DFT results

At the B1WC level, CuAlSTe (Pmm2) shows a calculated Eg of 1.19 eV.